Mg2IrIn in P4/mmm, 193Ir Mössbauer spectrum | r2SCAN | quadrupole splitting (Ir): 2.96 mm/s | field gradient Vzz (Ir): 19.2 ×10²¹ V/m² | field gradient's asymmetry (Ir): 0.00
IrMnO₆Sr in P312, No. 149, Mössbauer hyperfine parameters of 193Ir | r2SCAN | quadrupole splitting (Ir): 1.48 mm/s | field gradient Vzz (Ir): 9.61 ×10²¹ V/m² | field gradient's asymmetry (Ir): 0.00
Au₂Pt in P3̄m1, No. 164, Mössbauer hyperfine parameters of 197Au | r2SCAN | quadrupole splitting (Au): -0.24 mm/s | field gradient Vzz (Au): -2.28 ×10²¹ V/m² | field gradient's asymmetry (Au): 0.00
Au₂Cu₂Ga in C2/c, No. 15, Mössbauer hyperfine parameters of 197Au | r2SCAN | quadrupole splitting (Au): -1.32 mm/s | field gradient Vzz (Au): -11.9 ×10²¹ V/m² | field gradient's asymmetry (Au): 0.55
AuBa₂Ga₃Zn₄ in P4̄m2, No. 115, Mössbauer hyperfine parameters of 197Au | r2SCAN | quadrupole splitting (Au): 2.89 mm/s | field gradient Vzz (Au): 27.3 ×10²¹ V/m² | field gradient's asymmetry (Au): 0.00
CeAuGe in P63/mmc, 197Au Mössbauer spectrum | r2SCAN | quadrupole splitting (Au): 4.44 mm/s | field gradient Vzz (Au): 41.8 ×10²¹ V/m² | field gradient's asymmetry (Au): 0.00
Ag₃Au₂Pd₂ in C2/m, No. 12, Mössbauer hyperfine parameters of 197Au | r2SCAN | quadrupole splitting (Au): -0.42 mm/s | field gradient Vzz (Au): -3.70 ×10²¹ V/m² | field gradient's asymmetry (Au): 0.71
Au₄Cu₂Sr in I4/mmm, No. 139, Mössbauer hyperfine parameters of 197Au | r2SCAN | quadrupole splitting (Au): 2.09 mm/s | field gradient Vzz (Au): 18.8 ×10²¹ V/m² | field gradient's asymmetry (Au): 0.54